Calculated properties

With DFT-HSE06, we obtain for the (100) surface of Y5P4S (I4/m) (8.8 Å film) a calculated band gap of 0.00 eV. Calculations on the (0001) facet of Fe4CoGa2 (R-3m) (film thickness 11.6 Å) with PBEsol+DMFT yield a largest lasting moment of a d shell in the paramagnet of 2.555 μB and a largest instantaneous moment of a d shell of 2.755 μB. Calculations on VSnS4 (C2/m) with r2SCAN+D3(BJ) (remark: doubtful: it includes the strain energy of another functional's geometry) yield a formation energy of -0.71 eV/atom. With DFT-r2SCAN, we obtain for a Mn-for-Rh substitution (MnRh) in Hf3Rh2PdGaAl2 (Cm) (site fraction 1/6) a lattice constant a of 7.303 Å, a lattice constant b of 12.54 Å, a lattice constant c of 3.282 Å, a mean distance from the doped site to its 9 nearest neighbours of 2.678 Å and a change in volume per atom of -1.072 %. With r2SCAN+SOC, we obtain for BaSi2 (P6/mmm) a density of states within about 0.4 eV of the Fermi level of 0.527 states/eV per atom. With DFT-HSE06, we obtain for the (1 0 0) facet of Ga3N2P (C2) (film thickness 10.1 Å) a calculated smallest direct gap of 2.153 eV. With SevenNet-0+D3(BJ) (machine-learned potential), we obtain for Ti3NiPt3Bi4 (Cm) a formation energy of -0.43 eV/atom. Calculations on Ca2FeN2 (C2/m) with DFT-HSE06 (remark: not the ground state; doubtful) yield a calculated band gap of 0.59 eV. With DFT-r2SCAN, we obtain for ordered MgSe0.25Te0.75 (Amm2) an elastic Debye temperature of 211.8 K. Calculations on the (3 1 1) facet of L12 NbRu3 (Pm-3m) (film thickness 7.0 Å) with DFT (LDA) yield a work function of 4.30 eV. Calculations on YScAl2N4 (C2/m) with DFT-r2SCAN yield a lattice constant a of 10.18 Å, a lattice constant b of 3.084 Å and a lattice constant c of 5.532 Å. With DFT-r2SCAN, we obtain for the (110) surface of AgCuIn2Bi2 (F222) (7.2 Å film) a work function of 4.20 eV. With DFT-PBEsol, we obtain for GeScBiTe4 (I-4m2) a highest zone-centre vibration of the computed cell of 218.5 cm⁻¹. Calculations on a Zn-for-Ir substitution (ZnIr) (14-fold site) in Zr3Ir4 (R-3) (site fraction 1/16) with MACE-MPA-0 (machine-learned potential) yield a substitution energy of -0.36 eV. With DFT-r2SCAN, we obtain for an ultrathin sheet of SnZnSeTe (remark: doubtful) an ionization potential of 6.28 eV. With SOGGA, we obtain for the (0 0 1) facet of Sr2La2O5 (Cmce) (film thickness 10.2 Å) an ionization potential of 3.88 eV.